Q: What does r2SCAN+D3(BJ) give for Ta₂CSb₂ in R-3m?
A: The a-axis lattice constant is 3.230 Å, the unit cell dimension c is 32.21 Å, the density ρ is 10.57 g cm⁻³, the average nearest-neighbor distance ⟨d_NN⟩ is 2.501 Å and the mean spacing of neighbouring layers is 10.74 Å.

Q: What does HSE06 hybrid DFT give for a (11-20)-oriented surface of Cd₃ZnSTe₃ in R3m (film thickness 11.0 Å)?
A: The computed energy gap is 2.08 eV.

Task: estimate the rev-vdW-DF2 result for Sn₂PtS₆ in C2/m.
Answer: average electron effective mass 0.44 m_0

Task: estimate the vdW-DF-cx result for a neutral V_Sb center in La₆RhSb₂ in P31m (periodic cell with 27 atoms).
Answer: mean density of states in a window of roughly ±0.4 eV centred on E_F 1.244 states/eV per atom

Task: estimate the DFT (PBEsol) result for CoPbO6At in P312.
Answer: computed energy gap 0.00 eV

Q: What does r2SCAN+rVV10 give for a neutral Kᵢ center in K₂PdNiH₆ in P-3m1 (30-atom supercell, referenced to the pure elements)?
A: The E_f is 0.71 eV.

Task: estimate the r2SCAN meta-GGA result for Zn substituting for Al (next to 6 Al, 2 Nb, 2 Ti and 2 W) in TiNbWAl5 in P4/mmm (1 in 20).
Answer: a-axis lattice constant 3.911 Å, unit cell dimension c 8.238 Å, mean distance between the dopant and its 12 nearest neighbours 2.806 Å and relative change in mean atomic volume -0.275 %

Q: What does HISS give for a neutral V_Ti center (site 5 of 5) in WTi₅C₄Si₂ in P3m1 (periodic cell with 48 atoms)?
A: The mean density of states in a window of roughly ±0.4 eV centred on E_F is 0.250 states/eV per atom.

Task: estimate the r2SCAN+D3(BJ)-ATM result for a Cs_Rb center in RbNaMg₂P₂ in P4mm (substitution level 1/8).
Answer: energy of substitution 0.12 eV

Q: What does r2SCAN meta-GGA give for a neutral O vacancy (next to 4 Sc) in YSc2O4 in Cmcm (42-atom cell)?
A: The avg. 1NN radial relaxation around the defect (+ outward, − inward) is 0.007 Å and the maximum host-atom displacement Δr_max is 0.051 Å.

Task: estimate the r2SCAN meta-GGA result for a (010)-oriented surface of Ba₂CuZn in Amm2 (film thickness 14.0 Å).
Answer: mean density of states in a window of roughly ±0.2 eV centred on E_F 0.812 states/eV per atom

Task: estimate the HSE06 hybrid DFT result for a (0001) film of Zr3In (about 10 Å thick, with Al for the outermost In).
Answer: WF 3.99 eV